First-principles data

The band of the C-O stretch of O bonded to C and two Mo (the higher in wavenumber of 2 such; one mode per cell) at the reacting site after the step CoCp(CO)2 → Co(C5H5)(CO)* + CO* on bare Mo(110) (1.1 nm² cell) was studied in DFT (PBEsol) (remark: the product may have lower forms), where its average interatomic distance in the bonds that stretch equals 1.283 Å.

The band of the N-C stretch of CH2 bonded to C and N (mixed with the N-C stretch of CH3 bonded to N; one mode per cell) at the reacting site before the step O-Hf(NEtMe)(OH)2* + H2O → O-Hf(OH)3* + HNEtMe (earlier: Hf(NEtMe)4 binds at O-H and loses NEtMe as HNEtMe, then H2O replaces the grafted group's NEtMe with OH, releasing HNEtMe (twice)) on α-cristobalite SiO2(101) surface with 4.9 single silanol groups per nm² (1.6 nm² cell) was studied in r2SCAN+rVV10, where its average interatomic distance in the bonds that stretch equals 1.457 Å, its axial component of the bond's Cartesian interatomic force constant equals 18.8 eV/Å² and its portion of the band attributable to the stated motion equals 39 %.

Within rev-vdW-DF2, the band of the N-H stretch of hydrogen-bonded NH2 bonded to Si (the lower in wavenumber of 2 such; one mode per cell) at the reacting site before the step N-Hf(NH2)(NMe2)2* + NH3 → N-Hf(NH2)2(NMe2)* + HNMe2 (earlier: Hf(NMe2)4 binds at N-H and loses NMe2 as HNMe2, then NH3 replaces the grafted group's NMe2 with NH2, releasing HNMe2) on (0001)-oriented β-Si3N4 with 6.0 NH2 and 6.0 NH surface species per nm² (1.5 nm² cell) is found to have an average interatomic distance in the bonds that stretch of 1.035 Å.

The band of the antisymmetric Hf-O stretch of OH bonded to two Hf (mixed with the bend of OH bonded to two Hf; one mode per cell) at the reacting site after the step O-H* + (O)2HfCl2* → (O)3HfCl* + HCl (earlier: HfCl4 binds at O-H and loses Cl as HCl, then the grafted group loses Cl as HCl to another O-H; one surface proton had also moved) on hydroxylated m-HfO2(001) with 7.6 bridging OH/nm² (1.1 nm² cell) was studied in DFT (PBEsol) (remark: the product may have lower forms), where its average interatomic distance in the bonds that stretch equals 2.170 Å.

The band of the Si-Si stretch of SiH3 bonded to Si (mixed with the motion of the slab's own bonds; one mode per cell) at the reacting site after the step Si2H6(g) → Si2H5* + H* (at the two atoms of one dimer (bare Si and bare Si)) on clean Si0.5Ge0.5(001)-2×1 (2.5 nm² cell) was studied in DFT (PBEsol) (remark: the product may have lower forms), where its average interatomic distance in the bonds that stretch equals 2.342 Å.

Within r2SCAN+rVV10, the band of the C-C stretch of CH3 bonded to C (mixed with the rock of CH3 bonded to C; the higher in wavenumber of 2 such; one mode per cell) at the reacting site after the step O-AlMe(OiPr)* + H2O → O-Al(OH)(OiPr)* + CH4 (earlier: AlMe2(OiPr) monomer binds at O-H and loses Me as CH4) on OH-terminated amorphous InGaZnO4 (6.9 OH nm⁻²) (1.2 nm² cell) (remark: one small patch, and a learned potential made the glass; the product may have lower forms) is found to have an average interatomic distance in the bonds that stretch of 1.515 Å, an axial component of the bond's Cartesian interatomic force constant of 18.9 eV/Å² and a portion of the band attributable to the stated motion of 58 %.

Within rev-vdW-DF2, the band of the Hf-O stretch of O bonded to Hf and Zr (one mode per cell) at the reacting site after the step O-HfCl3* + H2O → O-HfCl2(OH)* + HCl (earlier: HfCl4 binds at O-H and loses Cl as HCl) on hydroxylated m-ZrO2(-111) with 4.5 bridging OH/nm² (1.3 nm² cell) (remark: the product may have lower forms) is found to have an average interatomic distance in the bonds that stretch of 1.927 Å.

The band of the antisymmetric Si-O stretch of O bonded to C and Si (mixed with the O-C stretch of CH3 bonded to O; one mode per cell) at the reacting site after the step Si-H* + Si(nPr)(OMe)3 → Si-Si(nPr)(OMe)2* + MeOH on H-passivated Si(100)-2×1 surface made up of H–Si–Si–H dimers (1.2 nm² cell) was studied in rev-vdW-DF2 (remark: the product may have lower forms), where its average interatomic distance in the bonds that stretch equals 1.663 Å.

The band of the Ru-O stretch of O bonded to Ru (one mode per cell) at the reacting site after the step RuO4 → RuO3* + O* on bare Ir(111) surface (1.0 nm² cell) was studied in rev-vdW-DF2 (remark: the product may have lower forms), where its average interatomic distance in the bonds that stretch equals 1.682 Å.

The band of the C-H stretch of CH bonded to two C and Ru (the lower in wavenumber of 2 such; 3 modes per cell) at the reacting site after the step Ru(chd)(CO)3 → Ru(chd)(CO)2* + CO (chd = 1,3-cyclohexadiene) on hydroxylated α-Al2O3(0001) with a bridging OH density of 15.3 nm⁻² (1.4 nm² cell) was studied in DFT (PBEsol) (remark: the product may have lower forms), where its average interatomic distance in the bonds that stretch equals 1.099 Å.

Within rev-vdW-DF2, the band of the C-C stretch of CH bonded to two C (mixed with the bend of CH bonded to two C; the 3rd highest in wavenumber of 4 such; one mode per cell) at the reacting site after the step RuCp2 → Ru(C5H5)* + C5H5* on bare Al(111) surface (1.1 nm² cell) (remark: the product may have lower forms) is found to have an average interatomic distance in the bonds that stretch of 1.423 Å.

The band of the symmetric N-C stretch of CH3 bonded to N (one mode per cell) at the reacting site after the step SiMe3(NMe2) → SiMe3* + NMe2* on bare W(110) (1.1 nm² cell) was studied in DFT (PBEsol) (remark: the product may have lower forms), where its average interatomic distance in the bonds that stretch equals 1.467 Å.

The band of the Al-C stretch of CH3 bonded to Al and Ru (mixed with the symmetric Ru-O stretch of O bonded to Al and three Ru; Al-C stretch of CH3 bonded to Al; the lower in wavenumber of 2 such; one mode per cell) at the reacting site after the step AlMe3 → AlMe2* + Me* on Ru(0001)-(2×2)-O (hcp hollow, 1/4 ML) (1.0 nm² cell) was studied in DFT (PBEsol) (remark: the product may have lower forms), where its average interatomic distance in the bonds that stretch equals 2.010 Å.

Within rev-vdW-DF2, the band of the Ge-N stretch of N bonded to two C and Ge (one mode per cell) at the reacting site after the step Hf(NMe2)4 → Hf(NMe2)3* + NMe2* on clean (100) face of germanium with p(2×2)-ordered buckled dimers (1.3 nm² cell) (remark: the product may have lower forms) is found to have an average interatomic distance in the bonds that stretch of 1.900 Å.

Within rev-vdW-DF2, the band of the Y-O stretch of O bonded to Mo and Y (mixed with the Mo-Cl stretch of Cl bonded to Mo; one mode per cell) at the reacting site after the step O-H* + MoO2Cl2 → O-MoO2Cl* + HCl on hydroxylated bixbyite Y2O3(111) surface with 3.1 bridging OH/nm² (1.9 nm² cell) (remark: the product may have lower forms) is found to have an average interatomic distance in the bonds that stretch of 2.427 Å.